Simulation summary

* tetragonal copper zinc tin sulfide [I-42m], under uniaxial strain of -3% in the [001] direction, other dimensions fixed: PBE (remark: doubtful: the gap is so narrow that the bands may be crossed or inverted) calculated VBM–CBM gap 0.0 eV
* hexagonal W$_3$AlC$_2$ [P6$_3$/mmc]: MACE-MPA-0 (machine-learned potential) volume per atom 12 Å^3/atom